crystal; space group; case; theory; remark; CBM effective mass [m₀]; expt.
YSi2TaO8; I-4m2; -; DFT-PBE; -; 1.89; -
Sn2Pt2S7Se; Cm; -; rSCAN; -; 0.45; -
Al4PN3; Cm; -; DFT-PBEsol; doubtful: the gap is so narrow that the bands may be inverted; 0.26; -
SnO2; P3221; -; LDA+U; -; 0.31; SnO2 (P42/mnm): electron mass = 0.3 m_e (density-of-states)
AlNbO4; Pbcn; -; DFT (LDA); doubtful; 0.98; -
ordered W0.5Mo0.5Se2; C2/m; -3% strain applied along the [010] axis; PBE+D3(BJ); doubtful; 0.46; -
GaAl7P8; Pm; -1% uniaxial strain along [010]; DFT-r2SCAN; -; 0.33; -
ordered Si0.5Ge0.5O2; P21/c; -; mBJ; -; 0.41; -
ordered Zr0.5Ti0.5O2; Pmmm; +1% strain applied along the [001] axis; DFT-r2SCAN; doubtful; 1.14; -
Cs2TeSe2; Cmc21; +0.8% uniaxial strain along [010]; DFT (LDA); -; 0.55; -
wurtzite MgO; -; sheared by +5.4% between the [1-100] and [0001] axes; PBE+D3(BJ)-ATM; -; 0.34; -
PbGeO2; P4/nmm; -; DFT-PBE; -; 0.33; -
Cu2Se; Pn-3m; at 1.5 gigapascals; PBEsol+D3; -; 0.24; -
MgHfO3; R3m; -; vdW-DF-cx; -; 0.39; -
MgCdSn2O6; R3; -; DFT-PBE; -; 0.22; -
Ba2TiSnO6; P4/mmm; +2% biaxial (110) strain at constant perpendicular cell length; DFT-PBEsol; -; 0.39; -
ordered PbS0.25Se0.75; Pmm2; -; DFT (LDA); doubtful: the gap is so narrow that the bands may be inverted; 0.13; -
Cd4HgZnS6; Cm; -; DFT (LDA); -; 0.07; -
ordered Si0.5Ge0.5; I-4m2; -1.6% isotropic strain within the (001) plane; DFT-PBEsol; doubtful: the gap is so narrow that the bands may be inverted; 0.26; -
BeCd3S2Se2; P3m1; -; PW91; -; 0.13; -
sulvanite-type Cu3TaS4; -; -; DFT-PBEsol; -; 1.24; -
GeScInS4; R3m; -; DFT-PBE; doubtful: the gap is so narrow that the bands may be inverted; 4.59; -
thortveitite-type In2Si2O7; -; +2% isotropic strain within the (001) plane; mBJ; -; 0.44; -
YSc2AlN4; R3m; -; DFT-PBE; doubtful: the gap is so narrow that the bands may be inverted; 0.27; -